Crystal, Space group, Case, Method, Remark, Vertical photoluminescence energy for electron capture at charge -1 [eV], "E_opt (vertical), hole photoionization to the valence band from charge -1 [eV]"
IGZO, "P2/m, No. 10", "zinc-site vacancy (VZn), ordered cation arrangement, net magnetization 1 μB (q = -1), 0 μB (q = -2)", r²SCAN, one charge is never the lowest (negative U); such energies were too low in their lab check, 0.88, 0.91